| formula | system | functional | remark | d(O–Si) [Å] | distance from surface O to the bonded Ga atom of the adsorbate [Å] |
|---|---|---|---|---|---|
| α-cristobalite SiO2(101) with 4.9 single silanols per nm² | surface O atom (bonded to Si, and to Ga of the adsorbate; 0.4 Å below the adsorbate-free surface's top heavy atom) beside the adsorbed product of the step O-GaCl2* + Sb(SiMe3)3 → O-GaCl(Sb(SiMe3)2)* + SiMe3Cl (earlier: GaCl3 monomer binds at O-H and loses Cl as HCl), coverage 0.61 per nm² | r²SCAN+rVV10 | the product may have lower forms | 1.60 | 1.82 |